Nb$_2$Mo$_2$S$_3$Se$_5$ (P3m1), tellurium substitutional on selenium (site 2 of 5), 1 in 15 by rVV10 → density of states within about 0.4 eV of the Fermi level 0.468 states/eV per atom
Mg$_2$Sc$_2$Au$_2$AgZn (P$\bar{4}$m2), neutral magnesium-on-gold antisite defect (site 1 of 2), 32-atom cell by r2SCAN+SOC → density of states within about 0.4 eV of the Fermi level 0.483 states/eV per atom
LaPtAlSi$_2$ (I4mm), neutral interstitial lanthanum, 45-atom cell by r2SCAN-L → density of states within about 0.4 eV of the Fermi level 0.366 states/eV per atom
Fe2TlS2 (I4/mmm), Ni substituting for Fe, 1 in 10 by DFT-HSE06 → density of states within about 0.4 eV of the Fermi level 0.335 states/eV per atom
Li$_3$SrTa$_4$O$_{12}$ (Im$\bar{3}$), copper substitutional on lithium, 1 in 6 by DFT-PBEsol → density of states within about 0.4 eV of the Fermi level 0.141 states/eV per atom
Pt$_6$Pd$_2$Cu (P$\bar{6}$m2) by rVV10 → density of states within about 0.4 eV of the Fermi level 1.433 states/eV per atom
TaNbC$_2$ (P$\bar{6}$m2), silicon substitutional on carbon (next to 3 Nb and 2 Ta), 1 in 16 by DFT-HSE06 (remark: doubtful) → density of states within about 0.4 eV of the Fermi level 0.304 states/eV per atom
Sn$_2$Ge$_3$ (C2/m), boron substitutional on germanium (site 2 of 3), 1 in 18 by DFT (LDA) → density of states within about 0.4 eV of the Fermi level 0.130 states/eV per atom
BaAu$_{11}$Zn (C2/m) by DFT-PBEsol → density of states within about 0.4 eV of the Fermi level 0.275 states/eV per atom, shear modulus (Hill average) 21.80 GPa, Young's modulus (Hill average) 61.82 GPa, Poisson's ratio (Hill average) 0.418
PtIn (Pm-3m) by rVV10 → density of states within about 0.4 eV of the Fermi level 0.418 states/eV per atom
RuCoCuAl (F$\bar{4}$3m) by OFR2 → density of states within about 0.4 eV of the Fermi level 1.085 states/eV per atom, spin polarisation near the Fermi level -39.75 %, largest spin moment on one atom 1.092 μB
Y8GaGe3Te4 (R-3m) by DFT-HSE06 → density of states within about 0.4 eV of the Fermi level 0.307 states/eV per atom
PtAu$_8$Ag$_6$ (R$\bar{3}$), neutral vacancy on the gold sublattice (next to 6 Ag and 7 Au), 30-atom cell by DFT-PBEsol → density of states within about 0.4 eV of the Fermi level 0.287 states/eV per atom
HfMoFe4 (F-43m), neutral Mo vacancy, 24-atom cell by DFT (LDA) → density of states within about 0.4 eV of the Fermi level 1.484 states/eV per atom, spin polarisation near the Fermi level -3.75 %, net spin moment of the cell 12.62 μB, largest spin moment on one atom 0.899 μB
BaZn$_2$Ga$_6$ (P4/mmm), neutral vacancy on the zinc sublattice, 36-atom cell by DFT-HSE06 → density of states within about 0.4 eV of the Fermi level 0.298 states/eV per atom
Sc$_4$PdNi$_3$ (R$\bar{3}$m), gold substitutional on palladium, 1 in 4 by r2SCAN-L → density of states within about 0.4 eV of the Fermi level 0.702 states/eV per atom
TaNb$_2$Al$_9$ (C2/m) by DFT-r2SCAN → density of states within about 0.4 eV of the Fermi level 0.157 states/eV per atom
NbRu$_2$Ni (P4/mmm), tantalum substitutional on niobium, 1 in 8 by DFT-PBEsol → density of states within about 0.4 eV of the Fermi level 0.833 states/eV per atom
W$_2$TiMoSe$_8$ (Pmm2), phosphorus substitutional on selenium (next to 1 Ti and 2 W), 1 in 16 by HSEsol+SOC (remark: doubtful: the average over energy may be far from the value at the Fermi level itself, and can even change the other way) → density of states within about 0.4 eV of the Fermi level 0.208 states/eV per atom
Ru$_7$IrSi$_8$ (Fmmm), neutral vacancy on the ruthenium sublattice (site 3 of 3), 32-atom cell by DFT-r2SCAN (remark: doubtful) → density of states within about 0.4 eV of the Fermi level 0.170 states/eV per atom
GeSi$_{12}$C$_3$ (Cm), aluminum substitutional on carbon (site 1 of 3), 1 in 6 by v2-sregTM → density of states within about 0.4 eV of the Fermi level 0.136 states/eV per atom
ScTi$_2$InC (P4/mmm), neutral vacancy on the carbon sublattice, 30-atom cell by DFT-PBEsol → density of states within about 0.4 eV of the Fermi level 0.832 states/eV per atom
Y4SbAsSe2 (P2/m), Ga substituting for As, 1 in 4 by DFT-PBEsol → density of states within about 0.4 eV of the Fermi level 0.331 states/eV per atom
TiPd$_6$In (P4/mmm), neutral titanium-on-palladium antisite defect (next to 8 Pd and 4 Ti), 32-atom cell by DFT-PBEsol → density of states within about 0.4 eV of the Fermi level 0.449 states/eV per atom